First-principles data

We ran r2SCAN meta-GGA on BaZnAsO (space group P3̄m1) and found that its ε2 at 3 eV excluding the intraband (Drude) term is 3.3 and its ε2 at 5 eV excluding the intraband (Drude) term is 9.1.
When Ca₂NiZn₇ (space group P4̄m2) is calculated with r2SCAN meta-GGA, the ε2 at 0.5 eV excluding the intraband (Drude) term is 147, the ε2 at 0.75 eV excluding the intraband (Drude) term is 56, the ε2 at 1 eV excluding the intraband (Drude) term is 32, the ε2 at 1.25 eV excluding the intraband (Drude) term is 22, the ε2 at 1.5 eV excluding the intraband (Drude) term is 17 and the ε2 at 2 eV excluding the intraband (Drude) term is 11.
We ran r2SCAN meta-GGA on LaRuZn (space group P21/c) and found that its ε2 at 0.5 eV excluding the intraband (Drude) term is 59, its ε2 at 0.75 eV excluding the intraband (Drude) term is 39, its ε2 at 1 eV excluding the intraband (Drude) term is 37, its ε2 at 1.25 eV excluding the intraband (Drude) term is 32, its ε2 at 1.5 eV excluding the intraband (Drude) term is 32 and its ε2 at 2 eV excluding the intraband (Drude) term is 27.
When Ti₂Nb₂Co (space group I4/mmm) is calculated with r2SCAN meta-GGA, the ε2 at 3 eV excluding the intraband (Drude) term is 18 and the ε2 at 5 eV excluding the intraband (Drude) term is 11.
When InTe₃ (space group Cmcm) is calculated with r2SCAN+rVV10, the ε2 at 0.5 eV excluding the intraband (Drude) term is 70, the ε2 at 0.75 eV excluding the intraband (Drude) term is 27, the ε2 at 1 eV excluding the intraband (Drude) term is 20, the ε2 at 1.25 eV excluding the intraband (Drude) term is 21, the ε2 at 1.5 eV excluding the intraband (Drude) term is 23 and the ε2 at 2 eV excluding the intraband (Drude) term is 21.
We ran r2SCAN+rVV10 on Sc2InTe4 (space group Cmcm) and found that its ε2 at 0.5 eV excluding the intraband (Drude) term is 1.4, its ε2 at 0.75 eV excluding the intraband (Drude) term is 3.4, its ε2 at 1 eV excluding the intraband (Drude) term is 6.8, its ε2 at 1.25 eV excluding the intraband (Drude) term is 8.0, its ε2 at 1.5 eV excluding the intraband (Drude) term is 12 and its ε2 at 2 eV excluding the intraband (Drude) term is 12.
When Ba₂AuIn₂ (space group C2/m) is calculated with r2SCAN meta-GGA, the ε2 at 0.5 eV excluding the intraband (Drude) term is 51, the ε2 at 0.75 eV excluding the intraband (Drude) term is 27, the ε2 at 1 eV excluding the intraband (Drude) term is 20, the ε2 at 1.25 eV excluding the intraband (Drude) term is 18, the ε2 at 1.5 eV excluding the intraband (Drude) term is 16 and the ε2 at 2 eV excluding the intraband (Drude) term is 11.
We ran r2SCAN meta-GGA on Mg₅CuAg₆ (space group Immm) and found that its ε2 at 3 eV excluding the intraband (Drude) term is 5.0 and its ε2 at 5 eV excluding the intraband (Drude) term is 2.7.
We ran r2SCAN meta-GGA on Sc2Ni6Si (space group C2/m) and found that its ε2 at 0.5 eV excluding the intraband (Drude) term is 82, its ε2 at 0.75 eV excluding the intraband (Drude) term is 64, its ε2 at 1 eV excluding the intraband (Drude) term is 46, its ε2 at 1.25 eV excluding the intraband (Drude) term is 36, its ε2 at 1.5 eV excluding the intraband (Drude) term is 32 and its ε2 at 2 eV excluding the intraband (Drude) term is 21.
We ran r2SCAN meta-GGA on Ba₂Mg₄In₃Sn (space group P4̄m2) and found that its ε2 at 0.5 eV excluding the intraband (Drude) term is 66, its ε2 at 0.75 eV excluding the intraband (Drude) term is 33, its ε2 at 1 eV excluding the intraband (Drude) term is 22, its ε2 at 1.25 eV excluding the intraband (Drude) term is 13, its ε2 at 1.5 eV excluding the intraband (Drude) term is 11 and its ε2 at 2 eV excluding the intraband (Drude) term is 15.
When Zr₄ZnGaN₂ (space group P6̄m2) is calculated with r2SCAN meta-GGA, the ε2 at 0.5 eV excluding the intraband (Drude) term is 45, the ε2 at 0.75 eV excluding the intraband (Drude) term is 36, the ε2 at 1 eV excluding the intraband (Drude) term is 41, the ε2 at 1.25 eV excluding the intraband (Drude) term is 37, the ε2 at 1.5 eV excluding the intraband (Drude) term is 27 and the ε2 at 2 eV excluding the intraband (Drude) term is 18.
We ran r2SCAN meta-GGA on Ti₅MoGa₂ (space group P4̄m2) and found that its ε2 at 0.5 eV excluding the intraband (Drude) term is 94, its ε2 at 0.75 eV excluding the intraband (Drude) term is 59, its ε2 at 1 eV excluding the intraband (Drude) term is 44, its ε2 at 1.25 eV excluding the intraband (Drude) term is 35, its ε2 at 1.5 eV excluding the intraband (Drude) term is 27 and its ε2 at 2 eV excluding the intraband (Drude) term is 24.
We ran r2SCAN meta-GGA on SrCuAuGe₂ (space group I4̄m2) and found that its ε2 at 0.5 eV excluding the intraband (Drude) term is 23, its ε2 at 0.75 eV excluding the intraband (Drude) term is 18, its ε2 at 1 eV excluding the intraband (Drude) term is 11, its ε2 at 1.25 eV excluding the intraband (Drude) term is 9.0, its ε2 at 1.5 eV excluding the intraband (Drude) term is 7.3 and its ε2 at 2 eV excluding the intraband (Drude) term is 8.2.
When Hf₂TiZn₅ (space group I4/mmm) is calculated with r2SCAN meta-GGA, the ε2 at 3 eV excluding the intraband (Drude) term is 14 and the ε2 at 5 eV excluding the intraband (Drude) term is 10.
We ran r2SCAN meta-GGA on ZrAgAu (space group P6̄m2) and found that its ε2 at 0.5 eV excluding the intraband (Drude) term is 27, its ε2 at 0.75 eV excluding the intraband (Drude) term is 22, its ε2 at 1 eV excluding the intraband (Drude) term is 31, its ε2 at 1.25 eV excluding the intraband (Drude) term is 26, its ε2 at 1.5 eV excluding the intraband (Drude) term is 34 and its ε2 at 2 eV excluding the intraband (Drude) term is 30.
We ran r2SCAN meta-GGA on CaYSc₂S₄ (space group P2/m) and found that its ε2 at 3 eV excluding the intraband (Drude) term is 0.76 and its ε2 at 5 eV excluding the intraband (Drude) term is 4.3.
When La2MgIn (space group Fm-3m) is calculated with r2SCAN meta-GGA, the ε2 at 0.5 eV excluding the intraband (Drude) term is 11, the ε2 at 0.75 eV excluding the intraband (Drude) term is 50, the ε2 at 1 eV excluding the intraband (Drude) term is 47, the ε2 at 1.25 eV excluding the intraband (Drude) term is 34, the ε2 at 1.5 eV excluding the intraband (Drude) term is 28 and the ε2 at 2 eV excluding the intraband (Drude) term is 22.
When CaZn₂Si₂ (space group I4/mmm) is calculated with r2SCAN meta-GGA, the ε2 at 3 eV excluding the intraband (Drude) term is 25 and the ε2 at 5 eV excluding the intraband (Drude) term is 7.6.
When simple cubic arsenic is calculated with r2SCAN meta-GGA, the ε2 at 3 eV excluding the intraband (Drude) term is 2.9 and the ε2 at 5 eV excluding the intraband (Drude) term is 0.47.
We ran r2SCAN meta-GGA on Hf₅NbZn₄ (space group P4/mmm) and found that its ε2 at 0.5 eV excluding the intraband (Drude) term is 52, its ε2 at 0.75 eV excluding the intraband (Drude) term is 37, its ε2 at 1 eV excluding the intraband (Drude) term is 35, its ε2 at 1.25 eV excluding the intraband (Drude) term is 25, its ε2 at 1.5 eV excluding the intraband (Drude) term is 22 and its ε2 at 2 eV excluding the intraband (Drude) term is 24.
When Ti₂VCo (space group Fm3̄m) is calculated with r2SCAN meta-GGA, the ε2 at 3 eV excluding the intraband (Drude) term is 26 and the ε2 at 5 eV excluding the intraband (Drude) term is 8.4.
We ran r2SCAN meta-GGA on ZrPtP (space group P-6m2) and found that its ε2 at 3 eV excluding the intraband (Drude) term is 16 and its ε2 at 5 eV excluding the intraband (Drude) term is 9.7.
When YNiGa2 (space group Cmcm) is calculated with r2SCAN meta-GGA, the ε2 at 3 eV excluding the intraband (Drude) term is 12 and the ε2 at 5 eV excluding the intraband (Drude) term is 9.2.
When ruthenium tetraboride (space group Pmmn) is calculated with r2SCAN meta-GGA, the ε2 at 3 eV excluding the intraband (Drude) term is 9.5 and the ε2 at 5 eV excluding the intraband (Drude) term is 13.